First-principles data

* Cr₃V₃Sb₂ (R32), at 20 gigapascals: MS-PBEl density of states within about 0.2 eV of the Fermi level 0.693 states/eV per atom
* PbMgNaCs (Ama2): r²SCAN+rVV10 (remark: doubtful: the average over energy may be far from the value at the Fermi level itself, and can even change the other way) density of states within about 0.2 eV of the Fermi level 0.310 states/eV per atom